rev-vdW-DF2 predicts that an ordered monolayer of C6H6O (R-OH → RO* + ½ H2, R = phenyl) on adsorbate-free Cu(100) surface (3.94 molecules per nm², 2 per cell) (remark: this kind of calculation missed its lab check; such tilts were far too large) has an average chain tilt angle with respect to the surface normal of 40.5 °.
rev-vdW-DF2 predicts that an ordered monolayer of the phosphonic acid C11H25O4P (R-PO(OH)2 → RPO3H* + H*, R = 11-hydroxyundecyl, H* on a surface anion) on rutile SnO2, clean (110) surface (3.11 molecules per nm², 2 per cell) (remark: this kind of calculation missed its lab check; sensitive to the slab's thickness; such tilts were far too large; a proton has passed between the heads, so the equation gives their average form) has an average chain tilt angle with respect to the surface normal of 57 °.
rev-vdW-DF2 gives an ordered monolayer of the amine C10H6F17N (R-NH2 → RNH2*, R = 1H,1H,2H,2H-perfluorodecyl) on rutile TiO2, clean (110) surface (2.09 molecules per nm², 2 per cell) (remark: this kind of calculation missed its lab check; sensitive to the slab's thickness; such tilts were far too large) an average chain tilt angle with respect to the surface normal of 58.5 °.
rev-vdW-DF2 predicts that an ordered monolayer of the thiol C11H25NS (R-SH → RS* + H*, R = 11-aminoundecyl, H* on a surface anion) on bare monoclinic ZrO2(-111) (4.51 molecules per nm², 2 per cell) (remark: this kind of calculation missed its lab check; such tilts were far too large; protons moved, so the layer isn't quite the equation's product) has an average chain tilt angle with respect to the surface normal of 42 °.
rev-vdW-DF2 gives an ordered monolayer of the carboxylic acid C19H38O2 (R-COOH → RCOO* + H*, R = octadecyl, H* on a surface anion) on bare hex-La2O3(0001) (4.99 molecules per nm², 2 per cell) (remark: this kind of calculation missed its lab check; such tilts were far too large; includes a rearrangement of the surface) an average chain tilt angle with respect to the surface normal of 40.5 °.
rev-vdW-DF2 gives an ordered monolayer of the thiol C6H6S (R-SH → RS* + H*, R = phenyl, H* on a surface anion) on unfunctionalized AlN(10-10) (4.32 molecules per nm², 2 per cell) (remark: this kind of calculation missed its lab check; such tilts were far too large) an average chain tilt angle with respect to the surface normal of 37 °.
rev-vdW-DF2 predicts that an ordered monolayer of the carboxylic acid C13H23F3O2 (R-COOH → RCOO* + ½ H2, R = 12,12,12-trifluorododecyl) on unfunctionalized TiN(100) (4.48 molecules per nm², 2 per cell) (remark: this kind of calculation missed its lab check; such tilts were far too large) has an average chain tilt angle with respect to the surface normal of 38 °.